| Formula | Method | Remark | σ$_{Ea}$ of the defect diffusion coefficient over samples, charge +2, 100 to 400 °C [eV] |
|---|---|---|---|
| an O vacancy in amorphous InGaZnO4 | HISS + transition-state theory with r²SCAN prefactors | a learned potential made the glass; not checked against measurements | 0.20 |
| an O vacancy in amorphous In-Ga-Zn oxide (In:Ga:Zn = 3:1:2) | r²SCAN + transition-state theory | a learned potential made the glass; not checked against measurements | 0.19 |